## SrAlGeBO₆ [P2₁/c]
DFT-r2SCAN results
net magnetic moment: 0.00 μB/atom

## CaNiGa₂ [Cmcm]
r2SCAN+rVV10, for the best-conducting or the mean polarisation results
remark: above a zero of ε1 at 2.44 eV that is too damped to count
energy of the lowest plasmon for the best-conducting or the mean polarisation: 13.70 eV